Simulation summary

NdAlBi₂ (C222₁, orthorhombic) was studied in r²SCAN+rVV10, where its ΔEf equals -0.56 eV atom⁻¹. Within r2SCAN, Ti₂GeO₆ (Ibam, orthorhombic) is found to have a cell volume per atom of 17.2 Å³/atom. ZnSc₂CrO₆ (P1̄, triclinic) was studied in r²SCAN+U (remark: the magnetic order is undecided), where its largest local moment equals 1.52 μB, its μ0M equals 0.19 T and its min(E_non-FM) − EFM equals 0.0 meV per magnetic atom. AgZrO₃ (P1̄, triclinic) was studied in r2SCAN, where its crystal density equals 5.85 g/cm³, its formation energy ΔEcp relative to the most competing phases equals 164 meV/atom and its atomization energy per atom equals 5.56 eV atom⁻¹.